Computed values

| Compound | Symmetry | Case | Functional | Remark | Result |
|---|---|---|---|---|---|
| orthorhombic Al₂Ti (010) surface | #65 | 12.1 Å film | LDA | - | theoretical bandgap energy 0.0 eV |
| rhombohedral GeBiSbTe₄ | #160 | atomically thin sheet, 1 layer | rev-vdW-DF2 | - | E_f -0.1 eV atom⁻¹ |
| monoclinic hafnium titanate (010) surface | #11 | 7.3 Å film | PBE | - | E_vac − E_CBM 3.9 eV |
| aurostibite (gold diantimonide) | - | (001)-oriented surface, 13.3 Å film | r2SCAN | doubtful: it includes the strain energy of another functional's geometry | surface formation energy 0.4 J m⁻² |
| SrZn2Cu3 | P6/mmm | - | PET-OMAD-S (machine-learned potential) | - | atomic volume 16 A^3/atom |
| GeSb2SeTe3 | R3m | sheet, 1 layer | r2SCAN | doubtful | ionization potential 4.5 eV |
| monoclinic Sc₂YN₃ | #15 | - | PBEsol | - | G_Hill 146.0 GPa; Hill Young's modulus EH 350.1 GPa; Hill-averaged Poisson ratio 0.199 |
| SnSe2 | - | neutral Se-on-Sn antisite in a sheet, 36-atom cell | LDA | - | ionization potential 6.3 eV |